DFT results

| Formula | Space group | Case | Functional | Remark | Result |
|---|---|---|---|---|---|
| TiTaCr4 | F-43m | - | LDA | - | density of states N(E) averaged over approximately EF ± 0.2 eV 0.645 states/eV per atom |
| MgAg2SiSe4 | I-42m | - | BEEF-vdW | - | direction-averaged hole mass mh (harmonic mean) 0.855 m₀; highest zone-center phonon frequency of the computed cell 392.3 1/cm |
| InGaTe | P3m1 | +2% uniaxial strain along [0001] | r²SCAN | - | calculated bandgap energy 0.0 eV |
| Al3ZnP2 | C2/m | - | GGA-PBEsol | - | longitudinal acoustic velocity (polycrystalline average) 5.511 km/s; aggregate shear-wave velocity VS 2.406 km/s; θD^el 318.4 K |
| La2Pt2O3N | Fmmm | - | HSE | - | θD^el 326.7 K |
| Li4Be4AsP3 | Imm2 | - | PET-MAD-S 1.6 (machine-learned potential) | - | compression modulus 61 GPa |
| SrCaMgSe3 | C2/c | - | PET-OMat-S (machine-learned potential) | without LO-TO splitting | highest optical phonon frequency at Γ 239 1/cm |
| Cu2GeCl6 | R-3 | - | LDA | without LO-TO splitting | highest optical phonon frequency at Γ 294 1/cm |
| Ta2NbW3C4 | Pm | - | r²SCAN | - | mean atomic volume 12 Å³/atom |
| ordered Sn0.5Ge0.25Si0.25 | Cm | - | LDA | - | density of states N(E) averaged over approximately EF ± 0.2 eV 0.393 states/eV per atom |
| Cu2ZnGeTe3S | Cm | +3.6% uniaxial strain along [010] | GGA-PBEsol | - | lowest Γ-point phonon frequency excluding acoustic modes (imaginary reported as negative) 55.94 1/cm |
| SrPdSb | P6_3/mmc | - | r2SCAN+SOC | - | E_f -1.0 eV per atom |